DFT results

DFT-r2SCAN gives LaSc(BH4)6 in Fm-3, cubic an average volume per atom of 10.5 Å3/atom. DFT-r2SCAN gives SrCuS2O6 in P-1, triclinic an average volume per atom of 14.6 Å3/atom. DFT-r2SCAN predicts that Ti3NbGe2 in Amm2, orthorhombic has an average volume per atom of 16.4 Å3/atom. DFT-r2SCAN gives Zr2GeO2 in P-1, triclinic an average volume per atom of 14.9 Å3/atom. r2SCAN+U gives Cs2NiFeO4 in R-3, rhombohedral an average volume per atom of 18.2 Å3/atom. r2SCAN+rVV10 gives BeAlAsTe in R3m, rhombohedral an average volume per atom of 22.6 Å3/atom. r2SCAN+rVV10 gives Ni4AgZn4Al in P4/mmm an average volume per atom of 12.3 Å3/atom. DFT-r2SCAN gives Pd8InBi2 in Immm, orthorhombic an average volume per atom of 17.7 Å3/atom. DFT-r2SCAN gives Hf3In2Ga in I4mm, tetragonal an average volume per atom of 20.8 Å3/atom. DFT-HSE06 predicts that RaAc2O4 in Cmcm, orthorhombic has an average volume per atom of 20.4 Å3/atom. DFT-r2SCAN gives Ba4CuInBi4 in P21/c an average volume per atom of 38.7 Å3/atom. DFT-r2SCAN predicts that Ca3LaAs3 in R3c has an average volume per atom of 26.5 Å3/atom. r2SCAN+rVV10 predicts that B2SeS2 in C2, monoclinic has an average volume per atom of 17.1 Å3/atom. r2SCAN+U predicts that RbLiFe2O4 in I4/mmm has an average volume per atom of 14.8 Å3/atom. r2SCAN+rVV10 predicts that ZnGaSe2 in Cmc2_1, orthorhombic has an average volume per atom of 23.7 Å3/atom. r2SCAN+U gives RbFe(CO3)2 in R-3 an average volume per atom of 13.1 Å3/atom. DFT-r2SCAN predicts that GaHfHO3 in Pbca, orthorhombic has an average volume per atom of 12.6 Å3/atom. DFT-r2SCAN predicts that SrW2Ni in I4/mmm has an average volume per atom of 19.5 Å3/atom. r2SCAN+rVV10 gives AlTaWO7 in P-1, triclinic an average volume per atom of 10.6 Å3/atom. DFT-r2SCAN predicts that PdGa2O3 in P-1, triclinic has an average volume per atom of 11.5 Å3/atom. DFT-PBEsol predicts that Zr9CoPd9Pb8Bi in Imm2, orthorhombic has an average volume per atom of 21.2 Å3/atom. DFT-r2SCAN gives LaSn3Si3 in P3, trigonal an average volume per atom of 24.6 Å3/atom. r2SCAN+rVV10 predicts that AgTiNbO5 in P-1, triclinic has an average volume per atom of 13.2 Å3/atom. DFT-r2SCAN predicts that Mg3InN3 in P2/m, monoclinic has an average volume per atom of 13.4 Å3/atom. r2SCAN+rVV10 gives Sn2GeO4 in P-1 an average volume per atom of 15.1 Å3/atom. DFT-r2SCAN predicts that CeOs2 in Fd-3m has an average volume per atom of 18.2 Å3/atom. DFT-r2SCAN predicts that SrRu2SiBi2 in R-3m has an average volume per atom of 23.0 Å3/atom. DFT-r2SCAN predicts that Ti4CoIr in P42/mmc has an average volume per atom of 14.8 Å3/atom. DFT-r2SCAN gives ScNi4Si3 in Amm2 an average volume per atom of 12.5 Å3/atom. DFT-r2SCAN predicts that CrAgAl2 in P4/mmm, tetragonal has an average volume per atom of 15.5 Å3/atom. DFT-r2SCAN predicts that FrWCl7 in P2_12_12_1, orthorhombic has an average volume per atom of 29.5 Å3/atom. r2SCAN+rVV10 gives BeMoO4 in P-1, triclinic an average volume per atom of 13.0 Å3/atom.